[r2SCAN+rVV10] α-cristobalite SiO2(101) with 4.9 single Si-OH groups per nm², reaction O-Mo(NMe2)3* → O-Mo(NMe2)(NMeCH2)* + HNMe2 (hydrogen transfer between ligands; following O-H* + Mo(NMe2)4 → O-Mo(NMe2)3* + HNMe2; the grafted Mo is bonded to one O of the surface), 1.63 nm² surface cell: Mo-C internuclear distance across the new bond in the optimized product structure = 2.11 Å
[HSE06 ΔSCF on r2SCAN geometries] amorphous phase of InGaZnO4 (3 K/ps quench), Ga atom (neighbours O at 1.82, 1.84 and 1.88 Å; H at 1.63 Å; nearest metal In at 2.89 Å; 1.63 Å from the defect) at interstitial H (charge -1; as H on metal; nearest metals Ga at 1.6 Å, In at 2.1 Å, Zn at 2.6 Å, Zn at 3.2 Å and Zn at 3.3 Å) (remark: not checked against measurements; a learned potential made the glass; usually not the lowest form at this charge; includes a lasting rearrangement of the glass; without the cell's charged background, about 0.2 eV higher per unit of positive charge): Ga 2p core-level binding energy shift relative to the Ga average in the defect-free film = -0.12 eV
[DFT-r2SCAN] amorphous indium gallium oxide with an atomic In:Ga ratio of 1:1, Ga atom (bonded to 5 O; 3.18 Å from the defect) at an O vacancy (charge 0; the missing O was bonded to 1 In and 2 Ga; nearest metals Ga at 1.7 Å, Ga at 1.7 Å, In at 2.5 Å, In at 2.9 Å and Ga at 3.2 Å) (remark: such values missed their lab check; a learned potential made the glass): NQCC C_Q for Ga-71 = 22.9 MHz, asymmetry parameter of the nuclear quadrupole interaction = 0.55
[r2SCAN + Boltzmann transport with electron-phonon scattering] CrB-type YSi, axis convention c < a < b (remark: this method missed its lab check on Hall coefficients for a constant mean free path; so anisotropic that a polycrystal's value can lie far from the mean): ordinary low-field Hall coefficient RH for B ∥ a at 295 K (negative for electrons) = 1.12 ×10⁻¹⁰ m³/C, ordinary low-field Hall coefficient RH for B ∥ b at 295 K (negative for electrons) = 5.36 ×10⁻¹⁰ m³/C, ordinary weak-field Hall coefficient at 295 K with the field along the c axis (negative for electron-like carriers) = 6.74 ×10⁻¹⁰ m³/C, low-field ordinary Hall constant at 295 K, averaged over field directions (positive if hole-like) = 4.41 ×10⁻¹⁰ m³/C, 295 K Hall mobility calculated from directional means (phonon scattering only) = 19 cm²/(V s)
[r2SCAN+rVV10] AlMe3 adsorbed on Si(100)-(2×1), with one F on each dimer atom, coverage 0.85 per nm², intact (remark: not checked against measurements; counts from the monomer, though the vapour can be largely dimers; at best metastable, as a reacted form is lower in r2SCAN+rVV10): ΔE_ads (negative means binding) = -0.63 eV
[rev-vdW-DF2] (0001) face of bare ruthenium, ordered monolayer of the phosphonic acid C8H19O3P (R-PO(OH)2 → RPO3* + H2, R = octyl), 4.54 molecules/nm², 2 per cell (remark: this kind of calculation missed its lab check; such tilts were far too large): average chain tilt angle with respect to the surface normal = 37.5 degrees
[DFT-PBEsol] TiO2 (anatase, 8 f.u.) with 2 of the Ti sites occupied by Ga and 1 of the O sites vacant, lowest-energy configuration found, relaxed to zero stress, space group C2/m (remark: not checked against measurements; the anatase cell is probably only metastable): lowest zone-center optical phonon frequency of the 23-atom cell without LO-TO splitting = 59 cm⁻¹, highest optic-mode wavenumber at the Brillouin-zone centre (cell of 23 atoms, LO–TO splitting omitted) = 918 cm⁻¹
[r2SCAN+rVV10] Er-doped m-HfO2 (P21/c), 6.25 cat% Er, with 1.56% compensating O vacancies, +2% biaxial strain relative to the polar phase's (111) plane, lowest-energy orientation for this phase, one Hf30Er2O63 SQS cell: effective coordination number around Er = 6.8, mean Er bond length = 2.252 Å, effective coordination number around Hf = 6.6, mean Hf bond length = 2.120 Å, effective coordination number around O = 3.4, mean O bond length = 2.123 Å
[r2SCAN+rVV10] glassy Al2O3, reaction Al-O + H2 → Al-H + H-O of one molecule with one Al-O bond, single 1.72 Å bond picked for low TS energy, attacked Al 4-fold coordinated by O, leaving O 3-fold coordinated by Al with its other bonds at 127° and 148° to this one (remark: barely checked against measurements; a learned potential made the glass; other bonds change too; probably about 0.2 eV too low, to judge by coupled cluster on molecules; the search is unsure in glasses with a metal; the attacked bond doesn't fully break; a higher saddle may lie on the way): ΔE‡ relative to the molecule's lowest minimum beside the bond = 0.72 eV
[RPBE//rev-vdW-DF2] N2 on the N/Ti-terminated (100) surface of TiN (remark: the same calculation in rev-vdW-DF2 missed its lab check): binding energy to the surface (negative if bound) = -0.09 eV, formation energy ΔEf with respect to gaseous NH3 and H2 = 1.52 eV
[LAK on r2SCAN geometries] amorphous Ga-Zn oxide (Ga:Zn = 1:2), O atom (neighbours Ga at 1.85 Å (which has 3 O), Ga at 1.88 Å (4 O), Zn at 2.01 Å (4 O); 2.07 Å from the defect) at an O vacancy (charge +1; the missing O was bonded to 1 Ga and 3 Zn; nearest metals Ga at 1.6 Å, Zn at 2.3 Å, Zn at 2.4 Å, Zn at 2.5 Å and Ga at 3.5 Å) (remark: not checked against measurements; a learned potential made the glass; this form is never the stable one in HSE06): oxygen-17 isotropic hyperfine coupling (HFC) = -27.5 MHz, ¹⁷O hyperfine tensor eigenvalue closest to zero = -18.3 MHz, ¹⁷O hyperfine coupling Ayy (intermediate-magnitude principal value) = -18.5 MHz, ¹⁷O HFC tensor principal value of greatest magnitude = -45.7 MHz
[transition-state theory on optB88-vdW//r2SCAN+rVV10] bare Mo(110), reaction MoCl5 → MoCl4* + Cl* at a full inhibitor layer of bis(dimethylamino)dimethylsilane (bound by SiMe2(NMe2)2 → SiC6H17N2* + ½ H2; 2.0 per nm²), less one molecule per cell,, 1.54 nm² cell, gas at 10 Pa (remark: not checked against measurements; an upper limit; with estimated vibrations): decadic logarithm of the reaction probability per incident molecule at 400 °C = 0.0